Computed values

At the PBE+U level, GdMn4In8 [I4/mmm] shows a total magnetic moment per atom of 0.39 μB/atom.